Calculated properties

Crystal, Symmetry, Method, Result
Cd2BiSbO6, R-3, PBEsol+U+D3(BJ), elastic constant C13 96.93 GPa; elastic constant C33 172.9 GPa; elastic constant C44 61.85 GPa; Poisson's ratio (Hill average) 0.315; longitudinal speed of sound in a polycrystal 5.322 km/s; transverse speed of sound in a polycrystal 2.766 km/s
YCaSe2, P4/mmm, DFT (LDA), elastic constant C13 18.39 GPa; elastic constant C33 189.2 GPa; elastic constant C44 30.20 GPa; Poisson's ratio (Hill average) 0.249; longitudinal speed of sound in a polycrystal 5.149 km/s; transverse speed of sound in a polycrystal 2.978 km/s
LaSc2Zn, P4mm, DFT-PBEsol, elastic constant C13 47.22 GPa; elastic constant C33 68.57 GPa; elastic constant C44 36.40 GPa; Drude plasma energy (mean over directions) 2.936 eV; Drude plasma energy (in the basal plane) 3.248 eV; Drude plasma energy (along c) 2.181 eV
Al4CdAs4Te, R3m, DFT-PBEsol, elastic constant C13 36.51 GPa; elastic constant C33 128.6 GPa; elastic constant C44 25.19 GPa; Poisson's ratio (Hill average) 0.292; longitudinal speed of sound in a polycrystal 4.932 km/s; transverse speed of sound in a polycrystal 2.674 km/s